{"compound": "Sn0.896Ge0.104Se", "space_group": "Pnma", "system": "randomly mixed alloy", "method": "r2SCAN+rVV10", "mean nearest neighbour distances (Ge–Se) [Å]": 2.58, "mean nearest neighbour distances (Sn–Se) [Å]": 2.77}
{"compound": "calcium aluminum arsenide (Ca3Al2As4)", "space_group": "C2/c", "system": "thulium substituting for calcium, site multiplicity 4, Wyckoff letter e, coordinates 0 0.1 0.25", "method": "r2SCAN with HSE06 band edges", "unpaired electrons outside 4f shells (charge +1)": 0.00, "unpaired electrons outside 4f shells (charge 0)": 1}
{"compound": "bismuth magnesium telluride (Bi2MgTe4)", "space_group": "R-3m", "method": "r2SCAN+rVV10", "exfoliation energy [meV/Å²]": 17.4, "exfoliation energy [meV/atom]": 40, "exfoliation energy from a better stacking [meV/Å²]": 18.9}
{"compound": "intermetallic Co4Ir5(011) surface", "space_group": "Immm", "system": "CoIr2-terminated, with Co2Ir beneath", "method": "DFT (r2SCAN)", "surface energy [J/m2]": 2.07}
{"compound": "α-praseodymium metaborate(10-1) surface", "system": "terminated by 2 O, with B beneath, from the bulk band edges", "method": "DFT (r2SCAN)", "remark": "4f levels left out", "electron affinity [eV]": 0.77}
{"compound": "C", "space_group": "Fd-3m", "system": "interstitial Zn", "method": "r2SCAN with HSE06 band edges", "unpaired electrons (charge +2)": 0.00, "unpaired electrons (charge +1)": 1, "unpaired electrons (charge 0)": 0.00}
{"compound": "zinc-blende gallium monoarsenide", "system": "oxygen substituting for arsenic complexed with oxygen substituting for arsenic", "method": "hybrid DFT (HSE06)", "net spin moment (charge +2) [μB]": 0}
{"compound": "distrontium stannate (Sr2SnO4)", "space_group": "Cmce", "system": "tin self-interstitial, at the defect's most favorable μ limit", "method": "r2SCAN with HSE06 band edges", "remark": "further charges may be stable", "formation energy with Fermi level in mid gap [eV]": 3.13}
{"compound": "AgCd2GaS4", "space_group": "I-42m", "system": "Ga on Cd's site, in the growth that favours it most", "method": "r2SCAN with HSE06 band edges", "formation energy with Fermi level at valence band top (charge +1) [eV]": -1.04, "formation energy with Fermi level at valence band top (charge 0) [eV]": 1.03, "formation energy with Fermi level at valence band top (charge -1) [eV]": 3.81}
{"compound": "low-temperature germanium disulphide", "space_group": "Fdd2", "system": "antimony substituting for germanium, Wyckoff position 16b at (0.12, 0.11, 0.27), most favourable chemical potential limit for the defect", "method": "r2SCAN+rVV10 with HSE06 band edges", "formation energy with Fermi level in mid gap [eV]": 1.31}
{"compound": "Ba3ZnON2", "space_group": "P4/mmm", "system": "aluminum substituting for zinc", "method": "r2SCAN with HSE06 band edges", "unpaired electrons (charge +1)": 0.00, "unpaired electrons (charge 0)": 1}
{"compound": "lutetium yttrium oxide (LuY3O6)", "space_group": "C2", "system": "fluorine substituting for oxygen, Wyckoff 4c, x = 0.1, y = 0.41, z = 0.49, in the chemical potential limit that most favors the defect", "method": "r2SCAN with HSE06 band edges", "formation energy with Fermi level in mid gap [eV]": -1.38}
{"compound": "ordered CuIn0.5Al0.5Se2", "space_group": "I-4", "system": "magnesium substituting for aluminum", "method": "r2SCAN with HSE06 band edges", "transition level above valence band (0/-1) [eV]": 0.13, "transition level below conduction band (0/-1) [eV]": 1.34}
{"compound": "alpha-trisilicon tetranitride", "space_group": "P31c", "system": "strontium substituting for silicon, 6c (0.08, 0.51, 0)", "method": "DD-RSH-CAM", "transition level above valence band (-1/-2) [eV]": 3.68, "transition level below conduction band (-1/-2) [eV]": 3.62}
{"compound": "orthorhombic MnFeP(101) surface", "system": "MnP-terminated, with Mn beneath", "method": "DFT (r2SCAN)", "moment within spheres of topmost atoms (Mn) [μB]": 3.65, "moment within spheres of topmost atoms (Fe) [μB]": 2.21}
{"compound": "lanthanum monosilicate (La2SiO5)", "space_group": "C2/c", "system": "(001) facet, La-terminated, with O beneath, from the bulk band edges", "method": "hybrid DFT (HSE06)", "ionization energy [eV]": 5.74}
{"compound": "yttrium indium oxide (Y3InO)", "space_group": "Pm-3m", "system": "(110) facet, terminated by 2 Y, with YInO beneath and, on the other side, YInO-terminated, with 2 Y beneath", "method": "DFT (r2SCAN)", "mean surface energy [J/m²]": 1.26, "mean tensile surface stress averaged over directions [N/m]": 1.4}
{"compound": "gallium monoselenide (GaSe)", "space_group": "C2/m", "system": "self-trapped electron polaron", "method": "r2SCAN+rVV10", "remark": "no self-trapped carrier was found", "trapping energy [eV]": 0.00}
{"compound": "silver cadmium indium sulfide (AgCd2InS4)", "space_group": "I-42m", "system": "(001) facet, terminated by half a plane of Cd, with 2 S beneath", "method": "r2SCAN+rVV10", "tensile surface stress averaged over directions [N/m]": 0.1}
{"compound": "Ca4Pd4Si3", "space_group": "C2/c", "system": "(001) surface, ending in half a plane of Si over CaPd", "method": "DFT (r2SCAN)", "work function [eV]": 3.21}
{"compound": "diamond-cubic elemental silicon", "system": "diffusion of interstitial lithium, +1 charge state", "method": "RPA+ on HSE06's orbitals", "migration barrier (in all three dimensions) [eV]": 0.64}
{"compound": "niobium tungsten sulfide (Nb2WS6)", "space_group": "C2/m", "method": "r2SCAN+rVV10", "volume [Å³/atom]": 19.4}
{"compound": "BaSi6ON8", "space_group": "Imm2", "system": "hydrogen interstitial", "method": "r2SCAN with HSE06 band edges", "transition level above valence band (+1/-1) [eV]": 3.10, "transition level below conduction band (+1/-1) [eV]": 2.52}
{"compound": "Fe6Al2B", "space_group": "P-62m", "system": "(10-10) surface, ending in Fe over Al", "method": "DFT (r2SCAN)", "work function [eV]": 4.58}
{"compound": "Cd3SeS2", "space_group": "Fdd2", "system": "fluorine substituting for selenium, at the defect's most favorable μ limit", "method": "r2SCAN+rVV10 with HSE06 band edges", "remark": "further charges may be stable", "formation energy with Fermi level in mid gap [eV]": 0.54}
{"compound": "lanthanum nickel rhodium germanide (La2NiRhGe4)", "space_group": "Amm2", "system": "(011) facet, La-terminated, with Ge and Ni beneath", "method": "DFT (r2SCAN)", "work function [eV]": 3.04}
{"compound": "alpha-BaZn2As2", "space_group": "Pnma", "system": "iron substituting for zinc, 4c (0.1, 0.25, 0.05)", "method": "r2SCAN with HSE06 band edges", "remark": "further charges may be stable", "transition level above valence band (+1/0) [eV]": 0.14, "transition level below conduction band (+1/0) [eV]": 0.65, "transition level above valence band (0/-1) [eV]": 0.58, "transition level below conduction band (0/-1) [eV]": 0.20}
{"compound": "wurtzite gallium mononitride", "space_group": "P63mc", "system": "zinc substituting for gallium complexed with cadmium substituting for gallium", "method": "DFT (r2SCAN)", "transition level above valence band (0/-1) [eV]": 0.21, "transition level above valence band (-1/-2) [eV]": 0.93}
{"compound": "RbPrTe4", "space_group": "P4/nbm", "system": "(001) surface, ending in half a plane of Rb over 2 Te", "method": "r2SCAN+rVV10", "remark": "The ionisation energy lies outside the usual range, so it may be wrong", "outer atoms move out from slab middle (Rb) [Å]": -0.29}
{"compound": "calcium copper nitride (CaCuN)", "space_group": "P42/mmc", "system": "vacant calcium site", "method": "r2SCAN with HSE06 band edges", "remark": "further charges may be stable", "unpaired electrons (charge -1)": 1, "unpaired electrons (charge -2)": 0.00}
{"compound": "calcium gallium oxide (CaGa4O7)", "space_group": "C2/c", "system": "neutral vacant gallium site, 8f (0.12, 0.44, 0.74), under gallium-rich growth conditions", "method": "DFT (r2SCAN)", "unrelaxed formation energy [eV]": 10.73, "change of net moment [μB]": 1}
{"compound": "YF3", "space_group": "Pnma", "system": "Zr migration by the interstitial mechanism, orthorhombic, charge +4", "method": "hybrid DFT (HSE06)", "remark": "The lowest form's or the saddle's largest moves, in the smaller cell and then in HSE06, add up to over 0.8 Å, so HSE06's value is less sure", "migration barrier (along [0 1 0]) [eV]": 1.57}